Q: What does rMS-RPBEl give for CaY<sub>2</sub>Ru (space group P4/mmm)?
A: The calculated energy band gap is 0.00 eV.

Q: What does HSE06 give for CaZnVO<sub>4</sub> (space group Imma)?
A: The calculated energy band gap is 2.50 eV.

Task: estimate the HSE06 result for LaZrZn<sub>6</sub> (space group P-6m2).
Answer: calculated energy band gap 0.00 eV

Task: estimate the GW (G0W0 from HSE06) result for In3AlAs4 (space group Pm).
Answer: calculated energy band gap 1.09 eV